Simulation summary

[DFT-PBEsol] Zr2HfCu3 (P4/mmm): bulk modulus B_0 = 134 GPa
[DFT-HSE06] MgSc2Ru (P4/mmm): bulk modulus B_0 = 73 GPa